[PET-OMat-S (machine-learned potential)] Al2B3N5 (space group R3m): volume = 8 Å³/atom
[AM05] Pd5ZnP (space group P4/mmm): density of states within about 0.2 eV of the Fermi level = 0.413 states/eV per atom
[PET-OMAD-S (machine-learned potential)] rhombohedral Nb₂W₂C₃ (space group R3m): shear modulus (Hill average) = 103.8 GPa, Young's modulus (Hill average) = 278.3 GPa, elastic constant C11 = 468.8 GPa, elastic constant C12 = 181.6 GPa, elastic constant C13 = 215.2 GPa, elastic constant C33 = 455.5 GPa
[PBEsol+DMFT] cubic Pd₂P (space group Fm-3m): largest lasting moment of a d shell in the paramagnet = 0.008 μB, largest instantaneous moment of a d shell = 0.801 μB, mass enhancement of the quasiparticles = 1.041
[vdW-DF3-opt2] trigonal ZnNiSb₂ (space group P-3m1): density of states within about 0.2 eV of the Fermi level = 0.410 states/eV per atom, mean Fermi velocity = 6.100 10⁵ m/s
[r2SCAN meta-GGA] SrAgGe3 (space group I4mm): formation energy = -0.3 eV/atom
[PBEsol+D3(BJ)] tetragonal Sr₂CuO₄ (space group I4/mmm): volume = 13 Å³/atom
[DFT (PBEsol)] orthorhombic Sc₃InN₄ (space group Cmmm): volume = 11 Å³/atom
[DFT (PBEsol)] orthorhombic Ba₂ZnGe (space group Amm2): lowest optical phonon at the zone centre (negative if imaginary) = 57.35 cm⁻¹
[r2SCAN meta-GGA] tetragonal GaAl₄N₅ (space group I4/m), uniaxial strain ∥ [001]: +1%: volume = 8 Å³/atom
[TASK] cubic GaAl₆BN₈ (space group F-43m): mean electron effective mass = 0.42 m_e
[HISS] orthorhombic Hf₃TiCN₃ (space group Pmm2), using the Hf₃ZrCN₃ cell parameters (remark: doubtful: the k-mesh, or the interpolation on it, may be too coarse): density of states within about 0.2 eV of the Fermi level = 0.267 states/eV per atom
[HSE06 hybrid DFT] hexagonal HfPtNiGa (space group P-6m2): lowest optical phonon at the zone centre (negative if imaginary) = 78.69 cm⁻¹
[DFT (PBEsol)] tetragonal Ti₄CdAg (space group P4/mmm): resistivity times mean free path, ρλ (in the basal plane) = 18.74 10⁻¹⁶ Ω m², resistivity times mean free path, ρλ (along c) = 15.91 10⁻¹⁶ Ω m², Poisson's ratio (Hill average) = 0.324, longitudinal speed of sound in a polycrystal = 5.059 km/s, transverse speed of sound in a polycrystal = 2.580 km/s, elastic Debye temperature = 334.0 K
[DFT (PBEsol)] rhombohedral LiBiS₂ (space group R-3m): lowest optical phonon at the zone centre (negative if imaginary) = 94.24 cm⁻¹
[GFN1-xTB (tight binding)] B4P2AsSb (space group P-4m2): volume = 13 Å³/atom
[DFT-LDA] orthorhombic W₂IrNi (space group Pmm2), uniaxial strain ∥ [100]: +3%: density of states within about 0.2 eV of the Fermi level = 0.650 states/eV per atom, mean Fermi velocity = 4.210 10⁵ m/s
[DFT (PBEsol)] orthorhombic Ti₆Nb₃NiPd₂ (space group Cmmm), +1.12% [100]/[001] shear strain (remark: without LO-TO splitting): highest zone-center phonon frequency = 272 cm-1
[HSE06 hybrid DFT] tetragonal CaCu₂Zn₂ (space group I4/mmm): lowest optical phonon at the zone centre (negative if imaginary) = 82.58 cm⁻¹
[B3LYP+SOC] rhombohedral MgZn₄Se₅ (space group R3m): calculated smallest direct gap = 2.374 eV
[r2SCAN meta-GGA] tetragonal MgHg₄O₅ (space group I4/m), using the MgCd₄O₅ cell parameters: density of states within about 0.2 eV of the Fermi level = 0.229 states/eV per atom
[PET-OMat-S (machine-learned potential)] cubic Co₃Rh (space group Pm-3m): lowest optical phonon at the zone centre (negative if imaginary) = 125.5 cm⁻¹
[r2SCAN meta-GGA] tetragonal Al₃W₂V (space group P4/mmm): lowest optical phonon at the zone centre (negative if imaginary) = 107.7 cm⁻¹
[r2SCAN meta-GGA] tetragonal Au₂MnGeS₄ (space group I-4): hole mass (harmonic mean over directions) = 0.586 m_e, highest zone-centre vibration of the computed cell = 380.7 cm⁻¹, largest spin moment on one atom = 4.291 μB
[r²SCAN+SOC] tetragonal K₂AgSbO₄ (space group I-4), (001) biaxial strain, ε_∥ = +2%, ε_⊥ = 0: calculated band gap = 1.3 eV
[DFT-LDA] K2NiF4-type Rb₂MgF₄ (space group I4/mmm), uniaxial strain ∥ [100]: +3%: lowest optical phonon at the zone centre (negative if imaginary) = 85.13 cm⁻¹
[r2SCAN meta-GGA] orthorhombic Cs₂Cu₂Cl₂IBr (space group Amm2) (remark: doubtful): hole mass (harmonic mean over directions) = 3.691 m_e
[rSCAN] trigonal TaHfMo₄ (space group P-3m1): density of states within about 0.2 eV of the Fermi level = 0.706 states/eV per atom
[r2SCAN meta-GGA] tetragonal ScHfIr₂ (space group I4/mmm): lattice constant a = 4.412 Å, lattice constant c = 6.977 Å, density = 14.86 g/cm³, mean distance to the nearest neighbour = 2.812 Å
[rSCAN] tetragonal YScIn₂N₄ (space group P4/mmm): volume = 13 Å³/atom
[HSE06 hybrid DFT] tetragonal Zr₂AgIn (space group P4/mmm): bulk modulus = 105 GPa
[DFT (PBEsol)] InHBr (space group Immm): formation energy = -0.4 eV/atom